| formula | symmetry | theory | lowest optical phonon at the zone centre (negative if imaginary) [cm⁻¹] |
|---|---|---|---|
| CoPtSn4 | P4/mmm, No. 123 | DFT (PBEsol) | 78.59 |
| InAlO3 | C2/m, No. 12 | MACE-MPA-0 (machine-learned potential) | -30.35 |